formula; space group; theory; average volume per atom [Å³ per atom]
Mo6SiAs; Pm-3; BLYP; 15.7